DFT results

[ωB97M-V/SMD//B3LYP-D4] first transition state in the aqueous cleavage of the Si-O bond of Si(OH)3-OH by F⁻, 1 further explicit water, etchant at 1 mol/L, associative path; at this point: Si-F forms: Si–O(leaving group) Wiberg bond index = 0.67, q_IAO(central Si) = 1.92 e, q_IAO(leaving O) = -0.94 e, WBI(Si–F, forming) = 0.20
[rev-vdW-DF2] interstitially dissolved P in the subsurface region of CoSi2(110) terminated by Co and Si, 1.2 P/nm², most stable site at a depth of 2.15–4.3 Å (remark: this method missed its lab check on pure metals): incorporation energy of P with μ_P = E(PH3) − 3/2 E(H2) (gas-phase molecules, negative when exothermic) = 2.22 eV, ΔE relative to on-surface P = 3.21 eV